{"compound": "Pb3Sn2Si3", "space_group": "Cmm2, No. 35", "method": "HSE", "near-Fermi-level density of states (DOS, window half-width ≈ 0.2 eV) [states/eV per atom]": 0.059, "Hill-averaged shear modulus G_H [GPa]": 26.74, "E_VRH [GPa]": 67.60, "Poisson's ratio ν_H in the Hill approximation": 0.264, "longitudinal acoustic velocity (polycrystalline average) [km/s]": 3.616, "aggregate shear-wave velocity V_S [km/s]": 2.047}
{"compound": "L12 Rh3Ti", "method": "LDA", "near-Fermi-level density of states (DOS, window half-width ≈ 0.2 eV) [states/eV per atom]": 0.902, "average band velocity magnitude at E_F [10⁵ m/s]": 4.157}
{"compound": "HfW2Si2C5", "space_group": "P3m1, No. 156", "system": "on the lattice of W2TiSi2C5", "method": "GGA-PBEsol", "near-Fermi-level density of states (DOS, window half-width ≈ 0.2 eV) [states/eV per atom]": 0.516}
{"compound": "AlCuAg2", "space_group": "Imm2, No. 44", "system": "on the lattice of Ag2CuIn", "method": "MS-PBEl", "near-Fermi-level density of states (DOS, window half-width ≈ 0.2 eV) [states/eV per atom]": 0.309, "average band velocity magnitude at E_F [10⁵ m/s]": 11.34}
{"compound": "PtTiZr", "space_group": "Imma, No. 74", "method": "HISS", "near-Fermi-level density of states (DOS, window half-width ≈ 0.2 eV) [states/eV per atom]": 0.422}
{"compound": "MoC", "space_group": "Cmcm", "system": "at 12 GPa", "method": "r2SCAN-L", "near-Fermi-level density of states (DOS, window half-width ≈ 0.2 eV) [states/eV per atom]": 0.481, "average band velocity magnitude at E_F [10⁵ m/s]": 5.834}
{"compound": "HgPbSn2Te4", "space_group": "P2/m", "method": "GGA-PBEsol", "remark": "doubtful", "near-Fermi-level density of states (DOS, window half-width ≈ 0.2 eV) [states/eV per atom]": 0.323}
{"compound": "MoZr3", "space_group": "Cmmm, No. 65", "system": "on the lattice of Ta3Mo", "method": "GGA-PBEsol", "near-Fermi-level density of states (DOS, window half-width ≈ 0.2 eV) [states/eV per atom]": 1.074}
{"compound": "GaSH", "space_group": "P-6m2, No. 187", "method": "GGA-PBEsol", "near-Fermi-level density of states (DOS, window half-width ≈ 0.2 eV) [states/eV per atom]": 0.308, "average band velocity magnitude at E_F [10⁵ m/s]": 7.037}
{"compound": "PdZr6Sb", "space_group": "Pm-3, No. 200", "method": "r²SCAN", "near-Fermi-level density of states (DOS, window half-width ≈ 0.2 eV) [states/eV per atom]": 0.826}
{"compound": "NbMoN", "space_group": "P4/nmm", "system": "-1% biaxial strain in the (001) plane", "method": "vdW-DF3-opt2", "near-Fermi-level density of states (DOS, window half-width ≈ 0.2 eV) [states/eV per atom]": 0.292, "energy relative to the unstrained structure [meV atom⁻¹]": 5.402, "mean in-plane stress σ_∥ (positive = tensile) [GPa]": -6.873}
{"compound": "WVGe4", "space_group": "C2/m, No. 12", "method": "optB88-vdW", "near-Fermi-level density of states (DOS, window half-width ≈ 0.2 eV) [states/eV per atom]": 0.392}
{"compound": "ordered InP0.5Sb0.5", "space_group": "C2/m, No. 12", "method": "SOGGA11", "near-Fermi-level density of states (DOS, window half-width ≈ 0.2 eV) [states/eV per atom]": 0.453, "average band velocity magnitude at E_F [10⁵ m/s]": 7.990}
{"compound": "VZr2C3", "space_group": "I4/mmm, No. 139", "method": "GGA-PBEsol", "near-Fermi-level density of states (DOS, window half-width ≈ 0.2 eV) [states/eV per atom]": 0.396, "Hill-averaged shear modulus G_H [GPa]": 176.7, "E_VRH [GPa]": 428.3, "C11 [GPa]": 471.2, "C12 [GPa]": 156.0, "C13 [GPa]": 106.7}
{"compound": "AlCuNb", "space_group": "P63/mmc, No. 194", "method": "HSE", "near-Fermi-level density of states (DOS, window half-width ≈ 0.2 eV) [states/eV per atom]": 0.325}
{"compound": "VTi2Si2", "space_group": "P4/mbm, No. 127", "system": "-0.5% uniaxial strain along [110]", "method": "HISS", "near-Fermi-level density of states (DOS, window half-width ≈ 0.2 eV) [states/eV per atom]": 0.303, "energy relative to the unstrained structure [meV atom⁻¹]": 0.293, "uniaxial stress σ (positive in tension) [GPa]": -1.482}